DFT results

At the r2SCAN meta-GGA level, cleavage through a sheet of Bi on Cu sites in the (111) plane of Cu (Fm-3m) (2.01 Bi per nm² or 1 per 9 primitive cells of the plane, neutral cell, cut between atomic planes 2.06 Å apart, with Bi in the crystal before cleaving) shows a net Bader charge of bismuth of 0.14 e, a closest Bi-Cu contact of 2.614 angstrom and a dilation normal to the plane of the sheet of 0.19 angstrom.